Calculated properties

Formula, Case, Theory, Remark, Result
low-density a-InGaZnO4 (ρ = 5.53 g/cm³), "In atom (bonded to 5 O and 1 H; to 5 O without the defect; 2.11 Å from the defect) at an O vacancy holding two H (charge 0; as two H on metals; the missing O was bonded to 3 In and 1 Ga; nearest metals Ga at 1.9 Å, In at 2.3 Å, In at 2.4 Å, In at 2.8 Å and In at 3.6 Å)", LAK on r²SCAN geometries, "such values missed their lab check, which had only other elements; a learned potential made the glass; includes a lasting rearrangement of the glass", ¹¹⁵In nuclear quadrupole coupling constant (C_Q) 271 MHz
"amorphous multicomponent oxide with In, Ga and Zn cations in a mole ratio of 1:1:2", "In atom (bonded to 5 O at 2.04 to 2.25 Å), sample 5, generated by quenching, no defect introduced", HSE06 on r²SCAN geometries, "such values missed their lab check, which had only other elements; a learned potential made the glass", ¹¹⁵In nuclear quadrupole coupling constant (C_Q) -268 MHz
amorphous In-Ga-Zn oxide (In:Ga:Zn = 4:2:3), "In atom (bonded to 5 O at 2.08 to 2.21 Å), defect-free, quenched sample 2", r²SCAN with semicore states, "such values missed their lab check, which had only other elements; a learned potential made the glass", ¹¹⁵In nuclear quadrupole coupling constant (C_Q) 332 MHz
"amorphous multicomponent oxide with In, Ga and Zn cations in a mole ratio of 4:1:1", "In atom (bonded to 5 O at 2.09 to 2.21 Å), sample 1, generated by quenching, no defect introduced", r2SCAN, "such values missed their lab check, which had only other elements; a learned potential made the glass", ¹¹⁵In nuclear quadrupole coupling constant (C_Q) 125 MHz; η (EFG) 0.36
amorphous In-Ga-Zn oxide (In:Ga:Zn = 5:1:3), "In atom (bonded to 6 O at 2.16 to 2.40 Å), defect-free, quenched sample 1", r2SCAN, "such values missed their lab check, which had only other elements; a learned potential made the glass", ¹¹⁵In nuclear quadrupole coupling constant (C_Q) 157 MHz; η (EFG) 0.54
amorphous In-Ga oxide (In:Ga = 3:1), "In atom (bonded to 6 O at 2.07 to 2.43 Å), defect-free, quenched sample 2", LAK on r²SCAN geometries, "such values missed their lab check, which had only other elements; a learned potential made the glass; the sign means little, as η is near 1", ¹¹⁵In nuclear quadrupole coupling constant (C_Q) -177 MHz
"amorphous multicomponent oxide with In, Ga and Zn cations in a mole ratio of 1:3:2", "In atom (bonded to 4 O and 1 H; to 5 O without the defect; 1.98 Å from the defect) at an O vacancy holding one H (charge +1; as H on metal; the missing O was bonded to 2 In, 1 Ga and 1 Zn; nearest metals Ga at 1.7 Å, In at 2.1 Å, In at 2.6 Å, Zn at 2.6 Å and Ga at 3.7 Å)", r2SCAN, "such values missed their lab check, which had only other elements; a learned potential made the glass", ¹¹⁵In nuclear quadrupole coupling constant (C_Q) -329 MHz; η (EFG) 0.06
amorphous indium-zinc oxide (1:2 In:Zn), "In atom (bonded to 6 O; 3.96 Å from the defect) at an O vacancy holding one H (charge -1; as H on metal; the missing O was bonded to 4 In; nearest metals In at 1.9 Å, In at 2.2 Å, In at 2.3 Å, In at 2.7 Å and Zn at 2.9 Å)", LAK on r²SCAN geometries, "such values missed their lab check, which had only other elements; a learned potential made the glass; it may ionize in a larger cell; metals trap two of the electrons, and in HSE06 such forms are almost never as stable as charge +1", ¹¹⁵In nuclear quadrupole coupling constant (C_Q) -139 MHz
amorphous In-Ga-Zn oxide (In:Ga:Zn = 1:4:1), "In atom (with a share of the trapped electrons; neighbours O at 2.18, 2.19, 2.23 and 2.34 Å; nearest metal Ga at 2.60 Å; 2.74 Å from the defect) at interstitial H (charge -1; as a hydroxyl; nearest metals Ga at 2.4 Å, Ga at 2.4 Å, Ga at 2.5 Å, In at 2.7 Å and In at 2.9 Å)", HSE06 on r²SCAN geometries, "such values missed their lab check, which had only other elements; a learned potential made the glass; metals trap two of the electrons, and in HSE06 such forms are almost never as stable as charge +1; includes a lasting rearrangement of the glass", ¹¹⁵In nuclear quadrupole coupling constant (C_Q) -322 MHz; η (EFG) 0.48
"amorphous multicomponent oxide with In, Ga and Zn cations in a mole ratio of 2:1:1", "In atom (bonded to 5 O at 2.03 to 2.39 Å), sample 6, generated by quenching, no defect introduced", r2SCAN, "such values missed their lab check, which had only other elements; a learned potential made the glass", ¹¹⁵In nuclear quadrupole coupling constant (C_Q) 182 MHz; η (EFG) 0.62
amorphous indium-zinc oxide (5:1 In:Zn), "In atom (bonded to 5 O; 3.50 Å from the defect) at interstitial H (charge -1; as H on metal; nearest metals In at 1.9 Å, In at 2.0 Å, In at 2.2 Å, In at 3.2 Å and Zn at 3.3 Å)", HSE06 on r²SCAN geometries, "such values missed their lab check, which had only other elements; a learned potential made the glass; usually not the lowest form at this charge", ¹¹⁵In nuclear quadrupole coupling constant (C_Q) -338 MHz
amorphous indium-gallium oxide (1:1 In:Ga), "In atom (bonded to 5 O and 1 H; to 6 O without the defect; 1.97 Å from the defect) at an O vacancy holding one H (charge +1; as H on metal; the missing O was bonded to 1 In and 2 Ga; nearest metals Ga at 1.8 Å, In at 2.0 Å, Ga at 2.7 Å, Ga at 3.0 Å and In at 3.2 Å)", LAK on r²SCAN geometries, "such values missed their lab check, which had only other elements; a learned potential made the glass", ¹¹⁵In nuclear quadrupole coupling constant (C_Q) 179 MHz
"amorphous multicomponent oxide with In, Ga and Zn cations in a mole ratio of 2:3:1", "In atom (bonded to 5 O and 1 H; to 5 O without the defect; 1.99 Å from the defect) at interstitial H (charge -1; as H on metal; nearest metals Ga at 1.8 Å, In at 2.0 Å, Ga at 2.8 Å, Ga at 3.0 Å and Ga at 3.2 Å)", LAK on r²SCAN geometries, "such values missed their lab check, which had only other elements; a learned potential made the glass; usually not the lowest form at this charge", ¹¹⁵In nuclear quadrupole coupling constant (C_Q) 236 MHz
amorphous In-Ga-Zn oxide (In:Ga:Zn = 1:1:4), "In atom (bonded to 5 O; 3.14 Å from the defect) at an O vacancy holding one H (charge +1; as H on metal; the missing O was bonded to 1 In, 1 Ga and 1 Zn; nearest metals In at 1.8 Å, Zn at 2.5 Å, Ga at 2.6 Å, In at 3.2 Å and Zn at 3.4 Å)", HSE06 on r²SCAN geometries, "such values missed their lab check, which had only other elements; a learned potential made the glass", ¹¹⁵In nuclear quadrupole coupling constant (C_Q) 260 MHz
"amorphous multicomponent oxide with In, Ga and Zn cations in a mole ratio of 3:1:1", "In atom (with a share of the trapped electrons; neighbours O at 2.14, 2.17, 2.20 and 2.34 Å; nearest metal Ga at 2.73 Å; 1.45 Å from the defect) at an O vacancy (charge 0; the missing O was bonded to 2 In, 1 Ga and 1 Zn; nearest metals In at 1.4 Å, Ga at 1.7 Å, Zn at 2.5 Å, In at 2.5 Å and In at 3.7 Å)", r2SCAN, "such values missed their lab check, which had only other elements; a learned potential made the glass", ¹¹⁵In nuclear quadrupole coupling constant (C_Q) -155 MHz; η (EFG) 0.38
"amorphous multicomponent oxide with In, Ga and Zn cations in a mole ratio of 3:2:1", "In atom (with a share of the trapped electrons; neighbours O at 2.10, 2.13, 2.35 and 2.41 Å; nearest metal In at 2.89 Å; 2.85 Å from the defect) at interstitial H (charge -1; as a hydroxyl; nearest metals Zn at 2.3 Å, In at 2.5 Å, Ga at 2.6 Å, In at 2.8 Å and In at 3.4 Å)", r2SCAN, "such values missed their lab check, which had only other elements; a learned potential made the glass; it may ionize in a larger cell; metals trap two of the electrons, and in HSE06 such forms are almost never as stable as charge +1", ¹¹⁵In nuclear quadrupole coupling constant (C_Q) -303 MHz; η (EFG) 0.64